Simulation summary

At the r²SCAN level, half-Heusler AlLiGe shows an Al 3p orbital occupancy per atom of 2.0, an occupied Al 3p band center relative to the valence band maximum of -4.11 eV, a Ge 4s orbital occupancy per atom of 1.3, an occupied Ge 4s band center relative to the valence band maximum of -9.22 eV, a Ge 4p orbital occupancy per atom of 3.5 and an occupied Ge 4p band center relative to the valence band maximum of -3.04 eV. According to r2SCAN+rVV10, Na2AgSnBr5 in Cmc21 has an Ag 4d orbital occupancy per atom of 9.9, an occupied Ag 4d band center relative to the valence band maximum of -2.60 eV, a Sn 5s orbital occupancy per atom of 2.0, an occupied Sn 5s band center relative to the valence band maximum of -5.12 eV, a Sn 5p orbital occupancy per atom of 1.5 and a Br 4p orbital occupancy per atom of 5.5. At the r2SCAN+rVV10 level, C21H30CuF6Sb in R3 shows a Sb 5p orbital occupancy per atom of 0.8, an occupied Sb 5p band center relative to the valence band maximum of -6.21 eV, a H 1s orbital occupancy per atom of 0.7, an occupied H 1s band center relative to the valence band maximum of -4.56 eV, a F 2p orbital occupancy per atom of 5.6 and an occupied F 2p band center relative to the valence band maximum of -4.12 eV. According to r2SCAN+rVV10, C11H9F2N5OS in P-1 has a N 2p orbital occupancy per atom of 3.4, an occupied N 2p band center relative to the valence band maximum of -5.59 eV, a S 3p orbital occupancy per atom of 4.4, an occupied S 3p band center relative to the valence band maximum of -1.15 eV, a F 2p orbital occupancy per atom of 5.2 and an occupied F 2p band center relative to the valence band maximum of -6.44 eV.